Ca2In2O5 [#46], +0.5% biaxial strain in the (001) plane; r2SCAN; conduction-band effective mass 0.34 m0
GeBiInTe4, two-dimensional crystal, -1% biaxial strain in its plane; PBE; conduction-band effective mass 0.24 m0
germanium dioxide [#15]; optB88-vdW; conduction-band effective mass 0.45 m0
GaAl2N3 [#8]; GLLB-SC; conduction-band effective mass 0.29 m0
Li2YTe2F [#65]; PBEsol; conduction-band effective mass 0.32 m0
MoAsF [#160], +0.75% uniaxial strain along [1-100]; LDA (remark: doubtful); conduction-band effective mass 0.87 m0
WSSe [P-6m2], -3% biaxial strain in the (0001) plane; PBE+D3(BJ); conduction-band effective mass 0.39 m0
Zn2Cd3Sn3O8 [C2]; r2SCAN; conduction-band effective mass 0.91 m0
VReS4, two-dimensional crystal, +2% biaxial strain in its plane; r2SCAN; conduction-band effective mass 0.52 m0
BaSrO2 [#166]; PBE; conduction-band effective mass 0.51 m0
HfZr2TiO8 [Pm], +1% uniaxial strain along [001]; LDA; conduction-band effective mass 1.08 m0
Hf2TiSiO8 [#119]; LAK; conduction-band effective mass 1.80 m0
Cu2InAlO4 [C2/m], +1% uniaxial strain along [100], other dimensions held; PBE; conduction-band effective mass 0.51 m0
trigonal K3NaSe2O8, -3% uniaxial strain along [1-100]; r2SCAN; conduction-band effective mass 0.56 m0
Pb4Sb2S5Te2 [#166], -2.4% uniaxial strain along [1-100], other dimensions held; vdW-DF-cx (remark: doubtful: the gap is so narrow that the bands may be inverted); conduction-band effective mass 0.09 m0
SnSiO4 [#216]; PBEsol+U; conduction-band effective mass 0.48 m0
HfGeSi2O8 [#156]; r2SCAN; conduction-band effective mass 0.67 m0
Bi3SbSeTe5 [#8]; PBE; conduction-band effective mass 0.12 m0
ZrPtGe [F-43m]; GLLB-SC; conduction-band effective mass 0.90 m0
InGaAlP3 [#156]; PBEsol; conduction-band effective mass 0.12 m0
SnGe3Si2N8 [#6], +1.6% uniaxial strain along [100]; PBEsol; conduction-band effective mass 0.31 m0
TaNbO5 [#26]; PBE (remark: doubtful); conduction-band effective mass 0.76 m0
marcasite-type iron diselenide; PBE (remark: doubtful); conduction-band effective mass 1.35 m0
La2NBr3 [#72], at 3 GPa; PBEsol; conduction-band effective mass 0.83 m0